Computed values

formula; case; method; remark; ¹⁷O quadrupole coupling C_Q (eQV_zz/h) [MHz]
a-InGaZnO₄ cooled at a rate of 3 × 10¹² K/s; "O atom (bonded to 1 In, 1 Ga and 2 Zn; 3.71 Å from the defect) at interstitial H (charge -1; as H on metal; nearest metals Zn at 1.7 Å, In at 2.0 Å, Ga at 2.4 Å, Zn at 3.0 Å and Ga at 3.1 Å)"; LAK on r²SCAN geometries; "such values missed their lab check; a learned potential made the glass; usually not the lowest form at this charge"; -3.83